{"compound": "BeZnSTe", "space_group": "R3m, #160", "method": "HSEsol", "computed smallest direct gap [eV]": 1.706}
{"compound": "B1 LiCl", "system": "+3% (110) biaxial strain", "method": "HSE06@PBE", "computed smallest direct gap [eV]": 7.354, "lab value": "unstrained LiCl (NaCl structure, Fm-3m): band gap = 9.5 eV (approximate value)"}
{"compound": "B1 NaCl", "system": "under uniaxial strain of -0.8% in the [110] direction", "method": "DFT (LDA)", "computed smallest direct gap [eV]": 4.772, "lab value": "unstrained NaCl (rocksalt, Fm-3m): band gap = 8.4 eV (80 K, direct, Γ15(3/2)-Γ1 interband threshold, optical absorption)"}
{"compound": "2H-SiC", "space_group": "P63mc", "system": "at 1.5 GPa", "method": "HSE03", "computed smallest direct gap [eV]": 4.843, "lab value": "SiC (3C, F-43m) at ambient pressure: smallest direct gap = 5.8 eV (X5v-X1c critical point transition, assigned with band calculation, reflectivity)"}
{"compound": "zinc-blende AlAs", "space_group": "F-43m", "system": "at 4 GPa", "method": "WC", "computed smallest direct gap [eV]": 2.276, "lab value": "AlAs (F-43m) at ambient pressure: smallest direct gap = 3.02 eV (300 K)"}
{"compound": "SrGaGeH", "space_group": "P3m1", "system": "+0.5% biaxial strain in the (0001) plane", "method": "HSE06@PBE", "remark": "doubtful: the step to a band edge, which was taken from another method's bands, may not hold here", "computed smallest direct gap [eV]": 1.070}
{"compound": "PbF2", "space_group": "Fm-3m", "method": "DFT (PBEsol)", "computed smallest direct gap [eV]": 4.454, "lab value": "band gap = 5.0 eV (cubic)"}
{"compound": "rock-salt MgS", "space_group": "Fm-3m", "method": "r2SCANh", "computed smallest direct gap [eV]": 5.318}
{"compound": "T2-MgAl₂C₂", "system": "under uniaxial strain of -1% in the [112̄0] direction", "method": "HSE06@PBE", "computed smallest direct gap [eV]": 3.860}
{"compound": "antifluorite Be₂C", "system": "biaxially strained by +1.6% in the (001) plane, cell otherwise fixed", "method": "DFT (PBE)", "computed smallest direct gap [eV]": 3.793}
{"compound": "TiSi₃C₄", "space_group": "P3m1, #156", "method": "HSEsol", "computed smallest direct gap [eV]": 2.162}
{"compound": "PbSb2O6-type CaSb₂O₆", "space_group": "P3̄1m, #162", "method": "DFT (PBEsol)", "computed smallest direct gap [eV]": 3.143}
{"compound": "ordered Ga₀.₅Al₀.₅N", "space_group": "P4/mmm, #123", "method": "optB88-vdW", "computed smallest direct gap [eV]": 2.188}
{"compound": "ordered Sc₀.₅Ga₀.₅N", "space_group": "P4̄m2, #115", "method": "DFT (LDA)", "computed smallest direct gap [eV]": 2.089}
{"compound": "LiBeSb", "space_group": "P4/nmm, #129", "method": "GW (G0W0@PBE)", "computed smallest direct gap [eV]": 1.296}
{"compound": "antifluorite Rb₂S", "system": "at 4 GPa", "method": "GW (G0W0@PBE)", "computed smallest direct gap [eV]": 4.624}